DFT results

orthorhombic SrCd2As2 (Pnma); HSE06 with spin-orbit coupling; calculated bandgap: 0.58 eV
trigonal BaFeO2F (P3121); HSE; calculated bandgap: 4.24 eV